{"formula": "orthorhombic Na5H4Cl", "sg": "Immm, orthorhombic", "xc": "HSE06 hybrid DFT", "atomic volume [Å³ per atom]": 16.2}
{"formula": "tetragonal ordered Ba0.25Ca0.75Se", "sg": "P4/mmm, tetragonal", "case": "under 2 GPa pressure", "xc": "vdW-DF2", "atomic volume [Å³ per atom]": 29.8}